We ran PBEsol on MgNb2Ir3 (P4/mmm, no. 123) and found that its near-Fermi-level density of states (DOS, window half-width ≈ 0.2 eV) is 0.785 states/eV per atom, its Hill shear modulus is 91.97 GPa, its Hill Young's modulus EH is 240.5 GPa, its elastic constant C11 is 325.2 GPa, its elastic constant C12 is 151.3 GPa and its elastic constant C13 is 162.0 GPa. When a (110)-oriented surface of Mg3RhCu2 (P4/mmm, no. 123) (4.4 Å thick film) is calculated with rev-vdW-DF2, the near-Fermi-level density of states (DOS, window half-width ≈ 0.2 eV) is 0.589 states/eV per atom. We ran PBEsol on a (110)-oriented surface of Ni5Cu (P4/mmm, no. 123) (6.9 Å thick film) and found that its near-Fermi-level density of states (DOS, window half-width ≈ 0.2 eV) is 1.623 states/eV per atom, its spin polarization near the Fermi level is -77.63 % and its maximum local spin moment is 0.725 μB. We ran r2SCAN+rVV10 on a (110)-oriented surface of MoRh3Zn2 (P4/mmm, no. 123) (6.0 Å thick film) and found that its near-Fermi-level density of states (DOS, window half-width ≈ 0.2 eV) is 0.795 states/eV per atom. We ran HSE06 on a (10-10)-oriented surface of Sr2Mg6Sn3 (P-62m, no. 189) (22.4 Å thick film) and found that its near-Fermi-level density of states (DOS, window half-width ≈ 0.2 eV) is 0.233 states/eV per atom. When a (11-20)-oriented surface of SrAuAg (P-6m2, no. 187) (7.1 Å thick film) is calculated with LDA, the near-Fermi-level density of states (DOS, window half-width ≈ 0.2 eV) is 0.289 states/eV per atom. When a (110) thin film of Y2PtIn (roughly 10 angstroms thick, using the ordered phase's crystallographic axes) is calculated with r2SCAN, the near-Fermi-level density of states (DOS, window half-width ≈ 0.2 eV) is 0.609 states/eV per atom. We ran PBEsol on a (110)-oriented surface of MgAgCuIn (F-43m, no. 216) (4.6 Å thick film) (remark: doubtful) and found that its near-Fermi-level density of states (DOS, window half-width ≈ 0.2 eV) is 0.367 states/eV per atom. When a (100)-oriented surface of α-Sr2VO4 (I4/mmm, no. 139) (3.8 Å thick film) is calculated with r2SCAN, the near-Fermi-level density of states (DOS, window half-width ≈ 0.2 eV) is 0.187 states/eV per atom, the spin polarization near the Fermi level is 100 % and the maximum local spin moment is 0.820 μB. When In2CoNiSb2 (R3m) is calculated with HSE06, the near-Fermi-level density of states (DOS, window half-width ≈ 0.2 eV) is 0.219 states/eV per atom. When a (110)-oriented surface of Mg5Rh4Pt (P4/mmm, no. 123) (4.4 Å thick film) is calculated with HSE06, the near-Fermi-level density of states (DOS, window half-width ≈ 0.2 eV) is 0.602 states/eV per atom. We ran BEEF-vdW on MgPt5Pd2 (I4/mmm) and found that its near-Fermi-level density of states (DOS, window half-width ≈ 0.2 eV) is 1.028 states/eV per atom. We ran r2SCAN on a (010)-oriented surface of V3W2Mo3 (Immm, no. 71) (10.9 Å thick film) and found that its near-Fermi-level density of states (DOS, window half-width ≈ 0.2 eV) is 0.686 states/eV per atom. When Ba2PdGa2 (C2/m, no. 12) is calculated with r2SCAN, the near-Fermi-level density of states (DOS, window half-width ≈ 0.2 eV) is 0.686 states/eV per atom. When a (11-20) film of SrAu2AgAl2 (about 9 Å thick, with Mg for the outermost Ag) is calculated with mBEEF (remark: doubtful), the near-Fermi-level density of states (DOS, window half-width ≈ 0.2 eV) is 0.396 states/eV per atom. When the (100) surface of ScPtAg (P4/nmm) (8.7 Å film) is calculated with HSEsol+SOC (remark: doubtful), the near-Fermi-level density of states (DOS, window half-width ≈ 0.2 eV) is 0.371 states/eV per atom. We ran HISS on a (001)-oriented surface of Nb6Mo5Ru (Immm, no. 71) (13.5 Å thick film) and found that its near-Fermi-level density of states (DOS, window half-width ≈ 0.2 eV) is 0.578 states/eV per atom. We ran r2SCAN on a (010)-oriented surface of MnFe4 (Fmmm, no. 69) (3.9 Å thick film) and found that its near-Fermi-level density of states (DOS, window half-width ≈ 0.2 eV) is 1.211 states/eV per atom, its spin polarization near the Fermi level is -41.50 % and its maximum local spin moment is 2.825 μB. When a (10-10) thin film of Y6MnSn2 (about 14 Å thick, orientation given in the ordered crystal's axes, with germanium in place of the outermost tin) is calculated with HSE12, the near-Fermi-level density of states (DOS, window half-width ≈ 0.2 eV) is 0.360 states/eV per atom, the spin polarization near the Fermi level is -69.60 % and the maximum local spin moment is 4.291 μB. When a (110) thin film of La8PtAu2 (about 10 Å thick, orientation given in the ordered crystal's axes, with yttrium in place of the outermost lanthanum) is calculated with PBEsol, the near-Fermi-level density of states (DOS, window half-width ≈ 0.2 eV) is 1.363 states/eV per atom. We ran PBEsol on Ta4WC5 (I4/mmm, no. 139) and found that its near-Fermi-level density of states (DOS, window half-width ≈ 0.2 eV) is 0.356 states/eV per atom, its Hill shear modulus is 215.4 GPa, its Hill Young's modulus EH is 537.1 GPa, its elastic constant C11 is 617.1 GPa, its elastic constant C12 is 294.9 GPa and its elastic constant C13 is 146.7 GPa. We ran TM on a (11-20)-oriented surface of AuIn2SnBi (P3m1, no. 156) (4.5 Å thick film) (remark: doubtful) and found that its near-Fermi-level density of states (DOS, window half-width ≈ 0.2 eV) is 0.441 states/eV per atom. We ran mBEEF on the (110) surface of NbRu2Fe (P4/mmm) (11.0 Å film) and found that its near-Fermi-level density of states (DOS, window half-width ≈ 0.2 eV) is 0.662 states/eV per atom, its spin polarization near the Fermi level is -8.65 % and its maximum local spin moment is 3.358 μB. We ran LDA on CaZnGe (P-62m, no. 189) and found that its near-Fermi-level density of states (DOS, window half-width ≈ 0.2 eV) is 0.134 states/eV per atom.